Calculations on Sn2CGe [Pmn2_1] with DFT-r2SCAN yield a density of states within about 0.2 eV of the Fermi level of 0.071 states/eV per atom. Calculations on Ta2NbP3 [Amm2] with SevenNet-0 (machine-learned potential) yield a volume of 16 Å³/atom. Calculations on InAgNCl [R3m] with LAK (remark: doubtful: the gap is so narrow that the bands may be inverted) yield a hole mass (harmonic mean over directions) of 0.141 m_e. Calculations on In2GaSe3 [C2/m] with DFT (LDA) (remark: without LO-TO splitting) yield a highest zone-center phonon of 248 cm-1. Calculations on alpha-Bi2SeO5 [Aem2] (-1.5% biaxial strain in the (100) plane) with rev-vdW-DF2 yield a hole mass (harmonic mean over directions) of 1.561 m_e, an energy relative to the unstrained cell of 2.869 meV/atom and a mean in-plane stress, positive in tension of -1.705 GPa. Calculations on In2GaN3 [I4/mmm] (on the lattice of Sc2GaN3) with DFT-PBE yield a hole mass (harmonic mean over directions) of 0.882 m_e. With DFT-r2SCAN, we obtain for ZrTiO4 [P21/m] (at 6 GPa) (remark: doubtful: the cell's symmetry or starting geometry may have kept it from a lower structure) a lattice constant a of 6.202 Å, a lattice constant b of 3.635 Å, a lattice constant c of 6.603 Å, a density of 5.299 g/cm³, a mean distance to the nearest neighbour of 1.907 Å and a shortest distance from Ti to its first shell of neighbours of 1.778 Å. When ZrTiO4 (orthorhombic, Pbcn) at ambient pressure is measured, the density is 5.15 g/cm³ (theoretical density from unit cell). Calculations on beta-Si3N4 (started as P63/m) with DFT-PBE (remark: doubtful: it includes the strain energy of another functional's geometry) yield an energy relative to the P31c structure of -0.01 meV/atom.